Simulation summary

SevenNet-0 (machine-learned potential) predicts that a neutral Bi vacancy in GeBi2Te4 (R-3m) (28-atom cell, from the pure elements) (remark: doubtful: it includes the strain energy of another functional's geometry) has a formation energy of 1.5 eV. PW91 predicts that a (001)-oriented film of intermetallic CuAuSn (approximately 13 Å in thickness, {001}-oriented in the parent tetragonal frame, indium in place of the outermost tin) (remark: doubtful) has a density of states within about 0.2 eV of the Fermi level of 0.399 states/eV per atom. PBE+D3 predicts that a neutral V_{Ga} center (site 1 of 3) in ordered In0.5Ga0.5N (Cm) (supercell of 36 atoms) has a net spin moment of the cell of 2.998 μB and a largest spin moment on one atom of 0.761 μB. DFT (LDA) predicts that the (110) surface plane of intermetallic Cr2In (I4/mmm) (8.5 Å thick film) has a density of states within about 0.2 eV of the Fermi level of 0.744 states/eV per atom.